Simulation summary

Within DFT-PBEsol, a single Co adatom on V(110) (remark: functionals disagree on its spin) is found to have a distance to the nearest V atom (at its lowest site) of 2.18 Å, a height above the clean surface's outermost atom (at its lowest site) of 1.59 Å, a Bader charge (at its lowest site) of -0.64 e and a magnitude of its Hirshfeld spin moment (at its lowest site) of 0.00 μB.